Simulation summary

Compound & Symmetry & System & Method & Remark & Result \\
\hline
Ru2Al3 & I4/mmm & free-standing 1.34 nm diameter [100] nanowire, 32 atoms per repeat, as Al19Ru13 & PBEsol on rescaled r²SCAN geometries & this method missed its lab check on elements' work functions & work function 4.34 eV \\
Al3Sc & Pm-3m & free-standing 1.3 nm thick (110) film, 9 atomic layers, both faces Al-terminated, with 4.2 N atoms/nm² adsorbed in an ordered layer on the top face & PBEsol on rescaled r²SCAN geometries & this method missed its lab check on elements' work functions & mean work function φ (upper and lower surfaces) 4.20 eV \\
adsorbed C2H5 layer on ZrAl3(110) (D0₂₃ structure, Al-terminated) & - & 1.47 nm² of surface per periodic cell & rev-vdW-DF2 & - & φ (coverage 4.8 nm⁻²) 4.31 eV; Δq_Bader per adsorbate (mean, negative for electron gain) at 4.8 nm⁻² -0.71 e; φ (coverage 5.4 nm⁻²) 4.42 eV; Δq_Bader per adsorbate (mean, negative for electron gain) at 5.4 nm⁻² -0.68 e; φ (coverage 6.1 nm⁻²) 4.17 eV; Δq_Bader per adsorbate (mean, negative for electron gain) at 6.1 nm⁻² -0.72 e \\
TaC & Fm-3m & freestanding 0.89 nm thick membrane with (100) surface orientation, made, number of atomic layers N = 4 & r2SCAN meta-GGA & this method missed its lab check on elements' work functions & work function 3.44 eV \\
layer of surface-bound methylcyclopentadienyl groups on (100)-oriented iridium & - & 1.86 nm² of surface per periodic cell & rev-vdW-DF2 & - & φ (coverage 0.5 nm⁻²) 5.13 eV; Δq_Bader per adsorbate (mean, negative for electron gain) at 0.5 nm⁻² -0.09 e; φ (coverage 1.1 nm⁻²) 4.66 eV; Δq_Bader per adsorbate (mean, negative for electron gain) at 1.1 nm⁻² -0.15 e; φ (coverage 1.6 nm⁻²) 4.28 eV; Δq_Bader per adsorbate (mean, negative for electron gain) at 1.6 nm⁻² -0.20 e \\
NbAs & I41md & freestanding 0.68 nm thick membrane with (112) surface orientation, made, non-symmetric slab, 6 layers of atoms, niobium-terminated upper face decorated with ordered chlorine adatoms at an areal density of 3.2 nm⁻² & r2SCAN meta-GGA & this method missed its lab check on elements' work functions; magnetic here, unlike the bulk, perhaps spuriously & mean work function φ (upper and lower surfaces) 4.57 eV \\
Re & P63/mmc & freestanding 2.95 nm thick membrane with (10-11) surface orientation, made, 28-atomic-layer slab, Re-terminated on both sides with an unrelaxed first interlayer spacing of 0.35 Å & r2SCAN meta-GGA & this method missed its lab check on elements' work functions & work function 5.00 eV \\
an adlayer of Cp on Si/Ti-terminated Ti5Si3(0001) & - & 1.44 nm² cell & rev-vdW-DF2 & - & φ (coverage 2.1 nm⁻²) 3.70 eV; Δq_Bader per adsorbate (mean, negative for electron gain) at 2.1 nm⁻² -0.75 e; φ (coverage 3.5 nm⁻²) 4.39 eV; Δq_Bader per adsorbate (mean, negative for electron gain) at 3.5 nm⁻² -0.63 e; φ (coverage 4.2 nm⁻²) 4.52 eV; Δq_Bader per adsorbate (mean, negative for electron gain) at 4.2 nm⁻² -0.59 e \\
initially bare W(110), after adsorbing 4.7 S per nm² & - & 0.85 nm² cell & rev-vdW-DF2//r²SCAN+rVV10 & r2SCAN+rVV10 missed its lab check on level shifts & work function Φ 5.05 eV; change in work function from the unmodified surface 0.05 eV \\
an adlayer of CH3O on Al/Ru-terminated RuAl(110) & - & 1.01 nm² cell & rev-vdW-DF2 & - & φ (coverage 5.9 nm⁻²) 2.76 eV; Δq_Bader per adsorbate (mean, negative for electron gain) at 5.9 nm⁻² -0.86 e; φ (coverage 7.9 nm⁻²) 2.35 eV; Δq_Bader per adsorbate (mean, negative for electron gain) at 7.9 nm⁻² -0.85 e; φ (coverage 8.9 nm⁻²) 2.53 eV; Δq_Bader per adsorbate (mean, negative for electron gain) at 8.9 nm⁻² -0.81 e \\
adlayer of MoCp on Si-terminated Mo5Si3(110) & - & 1.68 nm² of surface per periodic cell & rev-vdW-DF2 & - & φ (coverage 0.6 nm⁻²) 4.56 eV; Δq_Bader per adsorbate (mean, negative for electron gain) at 0.6 nm⁻² 0.26 e; φ (coverage 1.2 nm⁻²) 4.31 eV; Δq_Bader per adsorbate (mean, negative for electron gain) at 1.2 nm⁻² 0.23 e; φ (coverage 1.8 nm⁻²) 4.15 eV; Δq_Bader per adsorbate (mean, negative for electron gain) at 1.8 nm⁻² 0.21 e \\
TiSi2 & Cmcm & free-standing [100] nanowire (d = 0.45 nm), 4 atoms per unit cell, composition TiSi3 & r2SCAN meta-GGA & this method missed its lab check on elements' work functions; partly reconstructed from the ideal cut; magnetic here, unlike the bulk, perhaps spuriously & work function 4.06 eV \\